Crystal; Case; Theory; Remark; Bond length d(Ir-H) [Å]; d_min(Ir–Ir) [Å]; Longest Ir-Ir bond distance [Å]; Ir–B bond length to the adsorbate [Å]
(2×2) phase of fcc-site O on Ir(111) at 1/4 ML coverage; "surface Ir atom (bonded to H and 9 Ir, and to B of the adsorbate; 1.1 Å below the adsorbate-free surface's top heavy atom; one of 2 alike) beside reacted BH3 (split into B (on Ir and O), 2 × H (on Ir) and OH (with O from the slab, with no bond to the surface)), adsorbed at an areal density of 0.98/nm²"; r2SCAN+rVV10; other products may be lower; 1.58; 2.71; 2.80; 2.10